DFT results

* amorphous-phase InGaZnO4, In atom (bonded to 5 O; to 6 O without the defect; 2.72 Å from the defect) at interstitial H (charge +1; as a hydroxyl; nearest metals Ga at 2.4 Å, Zn at 2.5 Å, In at 2.7 Å, Ga at 2.8 Å and In at 3.1 Å): r2SCAN (remark: such values missed their lab check, which had only other elements; a learned potential made the glass; the sign means little, as η is near 1) quadrupole coupling constant C_Q of ¹¹⁵In -373 MHz, quadrupole asymmetry parameter η 0.95